DFT results

With DD-r²SCAN, we obtain for the Os_Hf defect in monoclinic HfO2 (P21/c) (overall spin moment 3 μB when the defect charge is +1, 2 μB when it is 0) (remark: such barriers missed their lab check, and real ones can be far lower) a Marcus barrier for electron capture in charge state +1 of 1.96 eV.